| Compound | Case | Theory | Remark | Length of the shortest molybdenum–molybdenum bond [Å] | Longest Mo-Mo bond distance [Å] | Distance from Mo to the nearest C atom of the adsorbate [Å] | Length of the longest molybdenum–carbon bond to the adsorbed species [Å] | Mo(surface)-Co(adsorbate) bond distance [Å] |
|---|---|---|---|---|---|---|---|---|
| bare Mo(110) | surface Mo atom (bonded to 10 Mo, and to 2 C and Co of the adsorbate; 0.2 Å above the adsorbate-free surface's top heavy atom; one of 3 alike) beside intact adsorbed CoCp2, coverage 0.89 per nm² | r²SCAN+rVV10 | partly dissociated, with a bond stretched by over 18% | 2.68 | 3.23 | 2.26 | 2.40 | 2.88 |